Calculated properties

r2SCAN with HSE06 band edges gives the ZnO(0001)/Fe interface (remark: this method failed its lab check) a φBn of 0.10 eV and a φBp of 2.40 eV.

r2SCAN+rVV10 with HSE06 band edges gives hexagonal NbN(101̄1) on a tetragonal TaBO₄(100) substrate (remark: this method failed a lab check: a barrier's change between two metals on one substrate) a φBn of 1.20 eV and a φBp of 4.10 eV.

r2SCAN with HSE06 band edges predicts that the Si(100)/YZn interface (remark: this method failed its lab check) has a φBn of 0.14 eV and a φBp of 0.98 eV.

r2SCAN+rVV10 with HSE06 band edges predicts that single-layer TiS₃/Cr(100) (remark: the sheet didn't stay whole; this method failed a lab check: a barrier's change between two contacts, against spectra) has a φBn of 0.01 eV and a φBp of 1.105 eV.

HSE06 gives Mo(110)/4H-SiC(0001) interface with As on the Si site (1.22×10¹⁴ atoms/cm²) (remark: the cell has a built-in field; a lone dopant may differ; an idealized interface; the same calculation in r2SCAN failed its lab check on Si and Ge) a Schottky barrier height for electrons, φBn of 1.88 eV and a Schottky barrier height to p-type material, φBp of 1.26 eV.

r2SCAN with HSE06 band edges predicts that the AlGaN₂(0001)/LaPd₃ interface (remark: this method failed its lab check) has a φBn of 1.28 eV and a φBp of 2.90 eV.

r2SCAN+rVV10 with HSE06 band edges gives Pt(001) on BeAl2O4(100) (olivine structure) a φBn of 5.55 eV.

r2SCAN+rVV10 with HSE06 band edges predicts that cubic ZrW₂(100) on a cubic Si(100) substrate (remark: this method failed a lab check: a barrier's change between two metals on one substrate) has a φBn of 0.31 eV and a φBp of 0.81 eV.